{"formula": "fluorine substituting for oxygen in amorphous InGaZnO4", "case": "oxygen site, original nearest neighbors: Ga 1.82 Å, In 2.10 Å, In 2.11 Å", "xc": "DD-PBE0", "remark": "a learned potential made the glass; not checked against measurements; one site in one model; includes a lasting rearrangement of the glass", "transition level (+/-) below Ec [eV]": -0.48}